Computed values

According to BLYP, a Bi<sub>Cd</sub> center in cadmium chromium sulfide (I4<sub>1</sub>/amd) (sublattice concentration 1/4) (remark: doubtful: it includes the strain energy of another functional's geometry) has a substitution energy E<sub>sub</sub> of 2.41 eV.

At the PBE+D3(BJ) level, Sb substituting for Be in BeBr2 (C2/c) (1 in 10) shows a substitution energy E<sub>sub</sub> of 2.96 eV.

According to PBE+D3(BJ), a Bi<sub>Mo</sub> center in MoSe<sub>4</sub>W (P-6m2) ((0001)-oriented, in-plane biaxial strain of +2.4%, 1 of 4 sites doped) has a substitution energy E<sub>sub</sub> of 4.80 eV.

At the GGA-PBE level, Co substituting for Pd in LiPdGa2 (Fm-3m) (1 in 8) (remark: doubtful: it includes the strain energy of another functional's geometry) shows a substitution energy E<sub>sub</sub> of 0.81 eV.

At the PBEsol+D3(BJ) level, a Pb<sub>In</sub> center in Al<sub>3</sub>GaInN<sub>5</sub> (R3m) (sublattice concentration 1/4) (remark: doubtful: it includes the strain energy of another functional's geometry) shows a substitution energy E<sub>sub</sub> of 2.65 eV.

According to LDA, a Br<sub>S</sub> center (site 2 of 6) in Mo<sub>3</sub>S<sub>6</sub>Se<sub>2</sub>Ta (Pm) (sublattice concentration 1/12) (remark: doubtful: it includes the strain energy of another functional's geometry) has a substitution energy E<sub>sub</sub> of -0.17 eV.

At the GGA-PBEsol level, a Si<sub>N</sub> center (site 3 of 4) in Al<sub>2</sub>N<sub>4</sub>NbO<sub>2</sub>Ta (P1) (sublattice concentration 1/12) shows a substitution energy E<sub>sub</sub> of 5.15 eV.

At the PET-OMat-S (machine-learned potential) level, Bi substituting for Ni in NiS (R-3m) (1 in 14) shows a substitution energy E<sub>sub</sub> of 0.49 eV.

According to GGA-PBE, a Sb<sub>Ge</sub> center in CGeSn<sub>2</sub> (P3m1) (sublattice concentration 1/9) has a substitution energy E<sub>sub</sub> of 0.61 eV.

At the GGA-PBE level, Al substituting for Co (site 2 of 2) in Co3Ni2Si10 (C2/m) (1 in 6) shows a substitution energy E<sub>sub</sub> of 3.32 eV.

At the GGA-PBE level, a Zr<sub>Ti</sub> center in HfSe<sub>4</sub>Ti (P-3m1) (sublattice concentration 1/4) (remark: doubtful: it includes the strain energy of another functional's geometry) shows a substitution energy E<sub>sub</sub> of -0.80 eV.

According to PET-OMat-S (machine-learned potential), Bi substituting for Pt (site 1 of 5) in Pt5S2Se8 (P1) (1 in 10) (remark: doubtful: it includes the strain energy of another functional's geometry) has a substitution energy E<sub>sub</sub> of 1.25 eV.

According to PET-OMat-S+D3(BJ) (machine-learned potential), Mo substituting for W (next to 3 S and 3 Te) in W2S2SeTe (P3m1) (1 in 8) has a substitution energy E<sub>sub</sub> of -0.42 eV.

At the PBE+D3(BJ) level, an Al<sub>Nb</sub> center in NbO<sub>4</sub>W (P-6m2) (sublattice concentration 1/4) shows a substitution energy E<sub>sub</sub> of 0.83 eV.

At the RPBE+D3 level, a Ge<sub>B</sub> center (next to 6 B) in boron subarsenide (R-3m) (sublattice concentration 1/24) (remark: doubtful: it includes the strain energy of another functional's geometry) shows a substitution energy E<sub>sub</sub> of 3.01 eV.

According to optB88-vdW, vanadium replacing tungsten in MoO<sub>6</sub>W (Pm) (sublattice concentration 1/4) (remark: doubtful: it includes the strain energy of another functional's geometry) has a substitution energy E<sub>sub</sub> of 1.26 eV.

At the SevenNet-0+D3(BJ) (machine-learned potential) level, a Hf<sub>Y</sub> center (site 1 of 2) in AlGaO<sub>6</sub>Y<sub>2</sub> (R3) (sublattice concentration 1/8) shows a substitution energy E<sub>sub</sub> of 0.14 eV.

At the PET-OMat-S (machine-learned potential) level, an In<sub>Ge</sub> center (site 4 of 6) in Ge<sub>6</sub>PbSn (P3m1) (sublattice concentration 1/24) shows a substitution energy E<sub>sub</sub> of 0.21 eV.

According to GGA-PBE, a B<sub>C</sub> center in B1 hafnium carbide (sublattice concentration 1/16) has a substitution energy E<sub>sub</sub> of 1.26 eV.

At the r²SCAN level, a Bi<sub>Sn</sub> center in Br<sub>2</sub>GeI<sub>2</sub>Sn (P2/m) (sublattice concentration 1/4) (remark: doubtful: it includes the strain energy of another functional's geometry) shows a substitution energy E<sub>sub</sub> of 1.26 eV.

According to r2SCAN+rVV10, a Sb<sub>W</sub> center in MoO<sub>4</sub>W (P-6m2) (sublattice concentration 1/4) (remark: doubtful: it includes the strain energy of another functional's geometry) has a substitution energy E<sub>sub</sub> of 7.05 eV.

At the GGA-PBE level, a Ta<sub>Zr</sub> center (site 1 of 2) in GeO<sub>8</sub>SiZr<sub>2</sub> (I-4) (sublattice concentration 1/4) (remark: doubtful: it includes the strain energy of another functional's geometry) shows a substitution energy E<sub>sub</sub> of 3.46 eV.

According to PET-OMAD-S (machine-learned potential), P substituting for Ge in Si4C3Ge (Amm2) (1 in 4) has a substitution energy E<sub>sub</sub> of -1.54 eV.

According to PET-OMat-S (machine-learned potential), a Li<sub>Mg</sub> center (site 1 of 2) in MgO<sub>2</sub>Zn (Pmmm) (sublattice concentration 1/12) has a substitution energy E<sub>sub</sub> of 1.71 eV.